{"formula": "CaSnS2", "sg": "P4/mmm", "case": "-1.5% biaxial strain parallel to (001)", "xc": "WC+SOC", "remark": "doubtful: the gap is so narrow that the bands may be crossed or inverted", "computed direct band gap [eV]": 0.194}